At the DFT (r2SCAN) level, an isolated Sn solute atom in monoclinic Pd₁₅SnB₈ (Cm) shows an enthalpy of solution of the dopant at saturation of 2.58 eV.